Computed values

H interstitial in amorphous Sn-Zn-O (Sn:Zn = 1:1), charge -1, as a hydroxyl whose O is bonded to Sn at 2.07 Å, Zn at 2.35 Å, with the next O 2.17 Å from H by r²SCAN (remark: a learned potential made the glass; this method's wavenumbers just missed their lab check) -> ν_O-H (harmonic) 3687 cm-1, r(O–H) 0.968 Å, Bader charge on H 0.59 e
interstitially incorporated H in amorphous In–Ga–Sn–Zn–O (atomic ratio In:Ga:Sn:Zn = 2:1:1:2), charge -1, as a hydroxyl whose O is bonded to Sn at 2.13 Å, In at 2.24 Å, In at 2.57 Å, with the next O 1.67 Å from H by r²SCAN (remark: a learned potential made the glass; this method's wavenumbers just missed their lab check) -> ν_O-H (harmonic) 2943 cm-1, r(O–H) 1.004 Å, Bader charge on H 0.61 e